Compound	Case	Functional	Remark	Change in ionisation energy from the bare film (from the bulk band edge, mean of both faces) [eV]
unsupported (011) nanosheet comprising 8 cationic layers of orthorhombic Pca21-ZrO2	polar axis ∥ c, 3 O removed and 3 NH put in instead at each surface of a 38 Å² cell	one-shot HSE06 on r2SCAN+rVV10 orbitals and geometries	not checked against measurements; the bare film is only metastable; sensitive to the arrangement of H	-0.89
unsupported (101) nanosheet comprising 8 cationic layers of orthorhombic Pca21-HfO2	polar axis [001], NH3-covered surfaces (3 NH3/36 Å² each)	r2SCAN+rVV10	not checked against measurements; the bare film is only metastable; it may have no barrier to the lower form; some molecules are loosely bound and turn easily; sensitive to the arrangement of H; only metastable	-1.34
a free-standing (110) film of 10 cation layers cut from rock salt (Fm-3m) GaN	2×2 cell, with 5 H2O taken up on each face per 50 Å² cell	r2SCAN+rVV10	not checked against measurements; the bare film is only metastable; sensitive to the arrangement of H	-1.78